Task: estimate the DFT-r2SCAN result for tetragonal Ti2Ni4Pd5Al [P4/mmm, #123].
Answer: computed band gap 0.00 eV

Q: What does DFT-r2SCAN give for orthorhombic TlGaO3 [Pnma, #62]?
A: The computed band gap is 0.84 eV.

Q: What does DFT-r2SCAN give for SmZr2N3 [C2/m] (remark: 4f moments left out)?
A: The net magnetic moment is 0.00 μB/atom.

Task: estimate the DFT-r2SCAN result for trigonal Ni2Hf3S6 [P31m, #157].
Answer: formation energy -1.46 eV/atom

Task: estimate the r2SCAN+rVV10 result for orthorhombic MoTeS [Pnnm, #58].
Answer: density 6.51 g/cm³, energy above competing phases 9 meV/atom and cohesive energy 4.50 eV/atom

Q: What does r2SCAN+rVV10 give for trigonal Co20TaSe42 [P-3, #147]?
A: The density is 6.81 g/cm³, the energy above competing phases is 59 meV/atom, the cohesive energy is 3.85 eV/atom and the states at Fermi level is 0.46 per eV per atom.

Q: What does DFT-r2SCAN give for hexagonal KGa2Mo6N9 [P-6m2, #187]?
A: The net magnetic moment is 0.00 μB/atom.

Q: What does DFT-r2SCAN give for orthorhombic Ag2GeO3 [Pbcm, #57]?
A: The density is 6.32 g/cm³, the energy above competing phases is 34 meV/atom and the cohesive energy is 3.98 eV/atom.